Computed values

| Formula | Case | Theory | Remark | ⁷Li isotropic hyperfine coupling constant [MHz] | Lithium-7 axial hyperfine parameter (A∥ − a_iso)/2 [MHz] | ⁷Li quadrupolar coupling constant CQ [MHz] | N↑ − N↓ in the atom's Voronoi cell [electrons] |
|---|---|---|---|---|---|---|---|
| magnesium monoxide | Li-on-Mg substitution neighboring a Na-on-Mg substitution (Li_Mg–Na_Mg), charge -1, spin 1/2, about Cs symmetry, nucleus: Li with 5 O at 1.98 to 2.20 Å, part of the defect, 2.42 Å from the atom with the most spin | DD-PBE0 on HSE06 geometries | HSE06, which gave the structure, may spread the hole too far | -3.27 | 1.96 | -0.06 | 0.001 |